Computed values

BSe, Ga substitutional on B (Ga_B) in a sheet, 1 of 32 replaced / HSE06 / electron affinity 2.49 eV
Pb4SnS3Se2(0 1 0) slab [Cm, no. 8], 4.2 Å thick film / PBEsol / electron affinity 3.24 eV
Zn3SSeTe(1 0 0) slab [Imm2, no. 44], 4.0 Å thick film / PBEsol / electron affinity 3.30 eV
ordered Ca2NBr0.5I0.5(11-20) slab [R-3m, no. 166], 7.4 Å thick film / HISS+SOC / electron affinity 1.68 eV
BaAl2Si2 [I4/mmm], (101) surface, 4.0 Å film / r2SCAN / electron affinity 4.63 eV
Rb2NiSb2, (100) film, ≈7-Å-thick layer, indices in the ordered crystal's lattice basis / r2SCAN / electron affinity 1.77 eV
CsCaBr3 [Cmcm], (100) surface, 8.6 Å film / r2SCAN / electron affinity 1.95 eV
CaPdBN(1 0 0) slab [P4/nmm, no. 129], 9.3 Å thick film / SCAN+rVV10 / electron affinity 3.12 eV